crystal & symmetry & system & theory & V/N [Å^3/atom] \\
\hline
Hf4AuGeC2 & P-6m2, No. 187 & (0001) biaxial strain, ε = -3% & r²SCAN+SOC & 15 \\